Compound & Space group & Case & Theory & Remark & Result & experiment \\
\hline
Nb₃Ti₅ & P4/mmm, tetragonal & - & GGA-PBEsol & - & frequency of the lowest Γ-point optical mode (negative values denote imaginary frequencies) 42.17 1/cm & - \\
Sn2SiC & P3m1 & - & r²SCAN & - & E_form 0.5 eV per atom & - \\
Ca2IrRhN2 & Pmmm & - & r²SCAN+SOC & - & E_form -0.7 eV per atom & - \\
FrGaO2 & I-42d & -3.6% biaxial strain in the (001) plane & r²SCAN & - & ε∞ (isotropic average) 3.533; long-wavelength index of refraction (isotropic average) 1.880; double refraction (ne − no) 0.004 & - \\
BeS & P42/mnm & +1% uniaxial strain along [001] & r²SCAN & - & unit-cell parameter a 5.897 Å; unit-cell parameter c 3.497 Å; D_calc 2.243 g/cm³; nearest-neighbor distance averaged over all atoms 2.097 Å; minimum first-shell coordination distance d_min of Be 2.097 Å; largest Be–ligand distance in the first coordination shell 2.134 Å & unstrained BeS (ZnS type, F-43m): density 2.36 g/cm³ \\
AgAu₃Bi₂ & I4/mmm, tetragonal & - & SevenNet-0 (machine-learned potential) & - & E_form 0.1 eV per atom & - \\
Ag₂BiLuTe₄ & P2/m, monoclinic & - & HSE & - & calculated energy band gap 0.2 eV & - \\
AgPtY₂ & P4/mmm, tetragonal & - & TM & - & density of electronic states g(E) within roughly 0.2 eV on either side of the Fermi level 0.684 states/eV per atom; average Fermi velocity 5.629 10⁵ m/s & - \\
HfMo₂Zr & Fm-3m, cubic & on the lattice of HfTaMo2 & GGA-PBEsol & doubtful & electron-phonon mass enhancement parameter λ 1.822; 300 K electron mean free path 1.908 nm & - \\
Au₄Pd₃ & I4/mmm, tetragonal & on the lattice of Au4Cu3 & PBEsol+DMFT & - & max. long-lived d moment (PM state) 0.046 μB; max. d-shell μ_inst 0.636 μB; effective mass enhancement 1.044 & - \\
AgCuGePbS₃Se & P1, triclinic & - & GGA-PBEsol & - & speed of sound (shear waves, polycrystal) 1.645 km/s; elastic Debye temperature θD 195.3 K & - \\
zinc metagermanate ilmenite & - & - & HSE & - & volume 10 Å³ per atom & - \\